DFT results

DFT (r2SCAN) gives a (110)-oriented tetragonal CuCoSe₂ surface [P-42m, No. 111] a γ_surf of 0.58 J m-2.